Calculated properties

* amorphous InGaZnO4, Ga atom (with a share of the trapped electrons; neighbours O at 1.89, 1.92, 1.95 and 1.96 Å; nearest metal In at 2.62 Å; 1.95 Å from the defect) at an O vacancy (charge 0; the missing O was bonded to 2 In and 2 Ga; nearest metals In at 1.6 Å, Ga at 2.0 Å, Ga at 2.4 Å, In at 2.6 Å and Zn at 2.9 Å): r²SCAN (remark: a learned potential made the glass) defect-induced increase in the s-electron population of the atom's sphere 0.05